First-principles data

We ran PBE on a sheet of ordered InTe0.5S0.5 (remark: doubtful: it includes the strain energy of another functional's geometry) and found that its energy of mixing from InS and InTe as such sheets is 5.056 meV/atom.